{"compound": "alpha-quartz silica", "system": "pair made of aluminum replacing silicon and an interstitial fluorine atom (Al(Si)–F(i)), charge +1, spin 1/2, about C1 symmetry, nucleus: F with 1 O at 1.41 Å, part of the defect, 2.98 Å from the atom with the most spin", "method": "hybrid DFT (HSE06)", "remark": "a lower, rearranged state exists; HSE06, which gave the structure, may spread the hole too far; in a test radical the isotropic part was over 25% off the all-electron value", "smallest-magnitude principal value of the ¹⁹F hyperfine tensor [MHz]": -2.54, "middle-magnitude ¹⁹F HFC tensor principal component [MHz]": -4.30, "¹⁹F principal hyperfine coupling constant (largest in magnitude) [MHz]": -6.02, "core-polarization contribution to the isotropic ¹⁹F hyperfine constant [MHz]": 0.38}